DFT results

According to r2SCAN meta-GGA, FeLaSi2 (P21/m, #11) (remark: metallic, and in good metals electrons carry most of the heat) has a bulk over shear modulus of 1.55, a longitudinal sound speed of 5.57 km/s, a transverse sound speed of 3.28 km/s, a mean sound speed of 3.64 km/s, a Debye temperature of 410 K and a minimum lattice thermal conductivity of 0.97 W/(m K). At the r2SCAN meta-GGA level, AgPtMgY (F-43m, #216) (remark: metallic, and in good metals electrons carry most of the heat) shows a bulk over shear modulus of 5.07, a longitudinal sound speed of 3.69 km/s, a transverse sound speed of 1.46 km/s, a mean sound speed of 1.65 km/s, a Debye temperature of 182 K and a minimum lattice thermal conductivity of 0.50 W/(m K). At the r2SCAN meta-GGA level, ordered Ta1.5Nb1.5Pt (R32, #155) (remark: metallic, and in good metals electrons carry most of the heat) shows a bulk over shear modulus of 2.28, a longitudinal sound speed of 4.97 km/s, a transverse sound speed of 2.62 km/s, a mean sound speed of 2.93 km/s, a Debye temperature of 337 K and a minimum lattice thermal conductivity of 0.85 W/(m K). At the r2SCAN meta-GGA level, ordered Y3CTe0.5S1.5 (C2/m, #12) (remark: metallic, and in good metals electrons carry most of the heat) shows a bulk over shear modulus of 1.53, a longitudinal sound speed of 5.72 km/s, a transverse sound speed of 3.38 km/s, a mean sound speed of 3.75 km/s, a Debye temperature of 403 K and a minimum lattice thermal conductivity of 0.91 W/(m K).